First-principles data

A (11-20)-oriented surface of trigonal CuBaTeO6 [P312] (7.7 Å thick film) was studied in DFT-r2SCAN, where its mean distance to the nearest neighbour equals 1.927 Å, its distance between the film's outermost nuclei equals 7.324 Å and its shortest distance between two atoms equals 1.749 Å. Within DFT-r2SCAN, the (111) surface of USi3 [Pm-3m] (11.5 Å film) is found to have a mean distance to the nearest neighbour of 2.679 Å, a distance between the film's outermost nuclei of 9.184 Å and a shortest distance between two atoms of 2.487 Å. The (001) surface of Y2NiSi2 [C2/m] (8.8 Å film) was studied in DFT-r2SCAN, where its mean distance to the nearest neighbour equals 2.577 Å, its distance between the film's outermost nuclei equals 7.005 Å and its shortest distance between two atoms equals 2.347 Å. Within DFT-HSE06, a (100)-oriented surface of tetragonal AuKTe2 [P4/mbm] (16.1 Å thick film) is found to have a mean distance to the nearest neighbour of 2.919 Å, a distance between the film's outermost nuclei of 15.17 Å and a shortest distance between two atoms of 2.656 Å. A (100)-oriented surface of orthorhombic MnGdO3 (11.1 Å thick film) was studied in DFT-PBEsol (remark: not the ground state), where its mean distance to the nearest neighbour equals 1.980 Å, its distance between the film's outermost nuclei equals 10.15 Å and its shortest distance between two atoms equals 1.845 Å. A (11-20)-oriented surface of trigonal NbZrCGe [P-3m1] (4.9 Å thick film) was studied in DFT-r2SCAN, where its mean distance to the nearest neighbour equals 2.276 Å, its distance between the film's outermost nuclei equals 3.374 Å and its shortest distance between two atoms equals 2.079 Å. A (001)-oriented surface of monoclinic SnBaO3 [C2/c] (11.0 Å thick film) was studied in DFT-r2SCAN, where its mean distance to the nearest neighbour equals 2.115 Å, its distance between the film's outermost nuclei equals 10.62 Å and its shortest distance between two atoms equals 1.959 Å. Within DFT-PBEsol, a (001)-cut slab of Sr2SbBr (roughly 10 Å in thickness, a {100} face of the cubic parent, outermost antimony substituted with phosphorus) is found to have a mean distance to the nearest neighbour of 3.111 Å, a height between the outermost atoms of 6.564 Å and a distance from a replaced site to the nearest atom of the rest of the film of 2.922 Å. Within DFT-HSE06, a (11-20)-oriented surface of rhombohedral Zn3Mg2Se4Te [R3m] (6.2 Å thick film) is found to have a mean distance to the nearest neighbour of 2.474 Å, a distance between the film's outermost nuclei of 5.036 Å and a shortest distance between two atoms of 2.388 Å. Within DFT-r2SCAN, a (100)-oriented surface of monoclinic RhSrBaO3 [C2/m] (19.6 Å thick film) is found to have a mean distance to the nearest neighbour of 2.207 Å, a distance between the film's outermost nuclei of 17.36 Å and a shortest distance between two atoms of 1.931 Å. The (100) surface of La3B2N4 [Immm] (3.6 Å film) was studied in DFT-r2SCAN, where its mean distance to the nearest neighbour equals 1.781 Å, its distance between the film's outermost nuclei equals 3.329 Å and its shortest distance between two atoms equals 1.473 Å. Within DFT-HSE06, a (100)-oriented surface of orthorhombic Cd2MgS2Se [Imm2] (6.2 Å thick film) is found to have a mean distance to the nearest neighbour of 2.480 Å, a distance between the film's outermost nuclei of 4.620 Å and a shortest distance between two atoms of 2.421 Å. Within DFT-r2SCAN, a (100)-oriented surface of orthorhombic SnSi4C [Imm2] (3.6 Å thick film) is found to have a mean distance to the nearest neighbour of 2.083 Å, a distance between the film's outermost nuclei of 4.419 Å and a shortest distance between two atoms of 1.772 Å. A (100)-oriented surface of tetragonal CoFe5Mn2 [I4mm] (3.9 Å thick film) was studied in DFT-PBEsol (remark: doubtful), where its mean distance to the nearest neighbour equals 2.344 Å, its distance between the film's outermost nuclei equals 2.651 Å and its shortest distance between two atoms equals 2.308 Å. Within DFT-r2SCAN, a (010)-oriented surface of orthorhombic BiAl2SbO8 [Cmmm] (9.8 Å thick film) is found to have a mean distance to the nearest neighbour of 1.920 Å, a distance between the film's outermost nuclei of 9.251 Å and a shortest distance between two atoms of 1.815 Å. Within DFT-r2SCAN, a (110)-oriented surface of tetragonal MnTaTi2 [P4/mmm] (8.4 Å thick film) is found to have a mean distance to the nearest neighbour of 2.553 Å, a distance between the film's outermost nuclei of 6.211 Å and a shortest distance between two atoms of 2.465 Å.